{"compound": "MgO", "space_group": "Fm-3m", "system": "Ga on Mg's site next to a vacancy of Mg, charge 0, spin 1/2, about Cs symmetry, nucleus: Mg with 6 O at 2.01 to 2.23 Å, 2.23 Å from the atom with the most spin", "method": "DD-PBE0 on HSE06 geometries", "remark": "HSE06, which gave the structure, may spread the hole too far; the isotropic part lacks core polarization", "²⁵Mg isotropic hyperfine coupling constant [MHz]": 5.04, "²⁵Mg axial hyperfine parameter b (A∥ = a + 2b) [MHz]": -0.94}